Simulation summary

## tetragonal ordered TiTa0.5Nb0.5NiGa5 (I4/mmm), on the lattice of Ti2TaNbNi2Al10
DFT-HSE06 results
theoretical band gap: 0.00 eV

## hexagonal C2CdZr3 (P63/mmc)
DFT-HSE06 results
theoretical band gap: 0.00 eV